Calculated properties

A Mn-on-Pt substitution in pyrite-type platinum dinitride (1 out of 16) was studied in GGA-PBEsol, where its net spin moment of the cell equals 3 μB and its largest spin moment on one atom equals 2.770 μB.

Within GGA-PBEsol, a Te-on-I substitution in gamma-silver sulfoiodide (1 out of 9) is found to have a net spin moment of the cell of 0.967 μB and a largest spin moment on one atom of 0.161 μB.

A neutral vacancy on the Li sublattice in tavorite-type CoLiSO₄F (32 atoms/cell) was studied in GGA-PBEsol, where its net spin moment of the cell equals 13 μB and its largest spin moment on one atom equals 2.698 μB.

Within r²SCAN, neutral H at an interstitial site in ScLiAs₂O₇ [C2] (33 atoms/cell) is found to have a net spin moment of the cell of 1 μB and a largest spin moment on one atom of 0.163 μB.

A neutral Zn-on-As antisite in ZnGdAsO [P4/nmm] (32 atoms/cell) was studied in GGA-PBEsol (remark: doubtful), where its net spin moment of the cell equals 55.89 μB and its largest spin moment on one atom equals 6.834 μB.

Within r²SCAN, P substituting for O (6-fold site) in orthorhombic La2CoO4 [Cmce] (1 in 16) (remark: doubtful) is found to have a net spin moment of the cell of 9.001 μB.

An As-on-S substitution in VCuK₂S₄ [Fddd] (1 out of 16) was studied in LDA, where its net spin moment of the cell equals 0.997 μB and its largest spin moment on one atom equals 0.194 μB.

Within LDA, an As-on-Se substitution (site 4 of 6) in Zn₂Cd₃MgSe₆ [Cm] (1 out of 18) (remark: doubtful) is found to have a net spin moment of the cell of 0.232 μB and a largest spin moment on one atom of 0.040 μB.